1. K$_3$MnO$_4$ (space group I$\bar{4}$2m, no. 121): SevenNet-0+D3(BJ) (machine-learned potential) (remark: without LO-TO splitting) highest phonon wavenumber at q = 0 (without LO–TO splitting) 719 cm^-1
2. FeNiPd$_2$ (space group P4/mmm, no. 123), biaxial ε$_∥$ = -1%, (001) plane: DFT-r2SCAN computed band gap E$_g$ 0.0 eV
3. Al2PSb (space group P1): SevenNet-0 (machine-learned potential) E − E(I$\bar{4}$2d ordering) 15.47 meV atom⁻¹
4. ordered HfSn$_{0.5}$Ge$_{0.5}$O$_4$ (space group I$\bar{4}$m2, no. 119), +0.75% [110]/[001] shear strain: DFT-HSE06 computed band gap E$_g$ 5.0 eV